Computed values

InSnAsSe (space group P3m1, no. 156)
functional: r²SCAN+rVV10
magnetic moment: 0.00 μB per atom

Al6TeO12 (space group R-3, no. 148)
functional: r2SCAN
magnetic moment: 0.00 μB per atom

ThFeCoSi2 (space group I-4m2, no. 119)
functional: PBEsol
magnetic moment: 0.00 μB per atom

Sc6Os6Ge4BAs (space group P-62m, no. 189)
functional: r2SCAN
volume: 15.5 Å³ per atom